r2SCAN+rVV10 gives h-BN-like Al0.83Sc0.17N with 12.5% Gd substitution on the cation sublattice, layers constrained to be planar (stress-free, one quasi-random Al34Sc8Gd6N48 cell) a mean Bader net atomic charge on aluminum of 2.50 e, a mean Bader net atomic charge on gadolinium of 1.84 e, a mean Bader net atomic charge on scandium of 1.88 e and a mean Bader net atomic charge on nitrogen of -2.32 e.

HSE06-D3(BJ)//r2SCAN+rVV10 predicts that the reaction NH2* → NH* + H* (decomposition of an adsorbed fragment; the group's H moves to a surface N atom that is three or more bonds from its site, and its N atom bonds to a surface Al atom that is two bonds from its site) at two bonded surface atoms (Al-NH2 and N-H) on otherwise unpassivated AlN(10-10) surface (1.23 nm² cell) (remark: r2SCAN+rVV10 missed its lab check on barriers) has an energy barrier measured from an intermediate of 1.59 eV and a barrier for the reverse reaction of 0.88 eV.

r2SCAN+rVV10//rev-vdW-DF2 gives scission of surface-bound CHCHCCHC into surface-bound CHCCHC and CH on Ni(111) (remark: not checked against measurements) an energy of reaction with all species adsorbed separately of 0.37 eV.

DFT-r2SCAN predicts that Al on Ga's site next to a vacancy of Ga in InGaZnO4 in P2/m (Ga and Zn ordered in rows, charge -3, atom: Ga with 5 O at 1.87 to 2.02 Å, 3.0 Å from the defect) has a net Bader charge on Ga in the ground state of 1.92 e and a Bader charge difference Δq of Ga (defective minus pristine crystal) of -0.01 e.

DFT-r2SCAN gives Sb-doped InGaZnO4 (R3m, 6.25% of Ga sites, 7.7×10²⁰ cm⁻³) (crystal with Ga and Zn in separate layers, periodic array of neutral dopants, at the undoped r2SCAN lattice, no spin-orbit coupling) (remark: not checked against measurements; the conduction band edge is ill-defined) a conduction band edge shift ΔEc on doping (lowest split level) of -0.542 eV, a Bloch spectral weight of the lowest-lying level of the split CB edge of 65 %, a doping-induced shift of the second-lowest level of the split conduction band edge of 0.696 eV and a Bloch spectral weight of the next-to-lowest level of the split CB edge of 34 %.

ωB97M-V//ωB97X-D3(BJ) predicts that the gas-phase DEA reaction SiHClI2 + e⁻ → SiHI2 + Cl⁻ (remark: not checked against measurements) has a 0 K thermochemical limit for the reaction of 0.94 eV.

ωB97X-D3(BJ) predicts that gaseous HfEt(NMe2)2⁺ (singlet, rearranged, cation of: bis(dimethylamido)(ethyl)hafnium) has a zero-point vibrational energy (ZPVE) of 6.225 eV.

ωB97X-D3(BJ) gives gaseous GaMe2(NH3)⁻ (singlet, in loosely held pieces, anion of: amminedimethylgallium) a zero-point vibrational energy (ZPVE) of 2.838 eV.

HSE06 ΔSCF on r2SCAN+rVV10 geometries gives an In atom (in Cl3HHfInO2; bonded to 2 O, and to 2 O of the surface) of the adsorbed product of the step In-O-H* + HfCl4 → In-O-HfCl3* + HCl (earlier: InMe3 binds at O-H and loses Me as CH4, then H2O replaces the grafted group's Me with OH, releasing CH4 (twice)) on α-cristobalite SiO2(101) surface with 4.9 single silanol groups per nm² (coverage 0.61 per nm²) (remark: its lab check passed, but had no case like this; its calibration, in a metal, may not carry over; the product may have lower forms) an In 3d5/2 core ionization energy (relative to the vacuum level of the surface with no adsorbate, calibrated using one experimental peak) of 451.54 eV.

optB88-vdW//r2SCAN+rVV10 gives the reaction [C4H4N]* + HfCl4 → Cl* + [C4H4N]HfCl3* at a full inhibitor layer of pyrrole (bound by pyrrole → C4H4N* + ½ H2; 4.0 per nm²) on bare copper(111) (1.48 nm² cell) (remark: not checked against measurements) a ΔE_rxn (separated reactants → adsorbed products) of -1.90 eV.

ωB97M-V/C-PCM//B3LYP-D4 with no outer waters and a literature proton hydration energy gives the aqueous equilibrium [Si(H3SiO4)2(OH)2] ⇌ [Si(H2SiO4)(H3SiO4)(OH)2]⁻ + H⁺ (ligand, in any protonation state: silicate) (remark: the same calculation in ωB97M-V/SMD missed its lab check) an acid dissociation constant (pKa) at 25 °C of 8.1.

r2SCAN (VASP) predicts that substitutional Bi on the Si site at the (3,1) single Shockley stacking fault on the (0001) plane in SiC in P6_3mc (4H polytype, Zhdanov numbers counted towards the Si face, charge +1, relative to its hexagonal site in the bulk on the polar fault's lower-energy side) (remark: not checked against measurements; uncertain by about 0.005 eV from the potential step across the fault) has a site energy at 0.9 Å from the fault center toward the anion face (cubic stacking) of 0.082 eV, a site energy at 1.6 Å from the fault center toward the cation face (hexagonal stacking) of 0.078 eV, a site energy at 3.5 Å from the fault center toward the anion face (cubic stacking) of 0.078 eV, a site energy at 4.1 Å from the fault center toward the cation face (hexagonal stacking) of 0.072 eV and a site energy at 13.5 Å from the fault center toward the anion face (cubic stacking) of 0.087 eV.